bixbyite In2O3 [Ia-3], Mo on In's site next to a vacancy of In, charge +1, spin 1/2, on the In site with 6 O at a mean 2.18 Å and the In site with 6 O at a mean 2.19 Å, about C1 symmetry, nucleus: In with 6 O at 2.11 to 2.27 Å, 2.22 Å from the atom with the most spin by DD-PBE0 on HSE06 geometries (remark: this charge is never the stable one; the sign means little, as η is near 1) -> ¹¹⁵In nuclear quadrupole coupling constant 186 MHz
IGZO [P2/m, monoclinic], substitutional Re on the Ga site, Ga and Zn ordered in rows, charge +2, spin 1, about Cs symmetry, nucleus: In with 6 O at 2.13 to 2.25 Å, 3.69 Å from the atom with the most spin, mean of 2 alike by DD-PBE0 on HSE06 geometries (remark: the sign means little, as η is near 1) -> ¹¹⁵In nuclear quadrupole coupling constant 157 MHz
gallium nitride, defect pair of substitutional B on the Ga site and substitutional In on the Ga site, charge +1, spin 1/2, about C1 symmetry, nucleus: In with 4 N at 2.09 to 2.16 Å, part of the defect, 3.83 Å from the atom with the most spin by r²SCAN on HSE06 geometries -> ¹¹⁵In nuclear quadrupole coupling constant 85.2 MHz, ∫(ρ↑ − ρ↓) dV over the atom's Voronoi cell 0.000 electrons